Calculated properties

Calculations on BeMnF4 (space group Cmcm) with r2SCAN+U yield a largest local moment of 4.27 μ_B, a Js of 0.00 T and an E(lowest non-FM order) − E(FM) of -6 meV per magnetic atom.
With r2SCAN+U, we obtain for K3Mn2SbO6 (space group C2/m) an atomic volume of 13.8 Å3/atom.
Calculations on Lu11Ag9F42 (space group P4/m) with HSE yield a calculated band gap of 4.41 eV.
With GGA-PBE, we obtain for SrPdPb (space group Pnma) a formation energy from the elements of -0.60 eV/atom.
Calculations on K2Ti(BO3)2 (space group R-3m) with r2SCAN+rVV10 yield a ρ of 3.17 g/cm^3, a decomposition energy (negative if stable) of -8 meV/atom and an atomisation energy per atom of 6.08 eV/atom.
Calculations on BaHgO2 (space group R-3m) with r2SCANh yield a calculated band gap of 3.75 eV.
Calculations on CaHf(BO3)2 (space group R-3c) with GGA-PBE yield a calculated smallest direct band-gap energy Eg,dir of 5.08 eV.
Calculations on LaGd2Au2In (space group P-3m1) with r²SCAN yield a modulus of rigidity (G) of 21 GPa and a Young's modulus E of 58 GPa.
Calculations on CaThF6 (space group P-6) with the Bethe-Salpeter equation (on r2SCAN's bands) yield a BSE binding energy of the lowest singlet exciton of 2.756 eV, a splitting between the lowest singlet and the lowest bright exciton of 96 meV, a total oscillator strength of the first bright excitonic transition of 0.50 per nm³, a polarization-maximized oscillator strength of the lowest bright excitonic transition of 1.5 per nm³ and a singlet–triplet energy gap ΔEST of 123.7 meV.
Calculations on Mo3O3Cl11 (space group P1) with r2SCAN+U+rVV10 yield an atomic volume of 24.1 Å3/atom.
Calculations on NaCo2Mn3O8 (space group C2/m) with r²SCAN yield an atomic volume of 10.3 Å3/atom.
Calculations on TiMo2B6 (space group R-3m) with r²SCAN yield an atomic volume of 8.9 Å3/atom.
Calculations on K2NiF4-type Ca2SiO4 (space group I4/mmm) with HSE yield a formation energy from the elements of -2.99 eV/atom. Experiment gives Ca2SiO4 (β (larnite), P21/c) a formation enthalpy of -2255 kJ/mol (298.15 K).
Calculations on Ta5B6 (space group Cmmm) with r²SCAN yield a ρ of 13.76 g/cm^3, a decomposition energy (negative if stable) of -1 meV/atom, an atomisation energy per atom of 7.84 eV/atom and a total density of states (TDOS) at EF of 0.23 per eV per atom.
Calculations on LuPtI (space group R-3m) with r2SCAN+D4 yield a ρ of 9.72 g/cm^3 and a decomposition energy (negative if stable) of 196 meV/atom.
Calculations on MnOF2 (space group I4/mcm) with r2SCAN+U yield a ρ of 3.51 g/cm^3 and a total density of states (TDOS) at EF of 0.335 per eV per atom.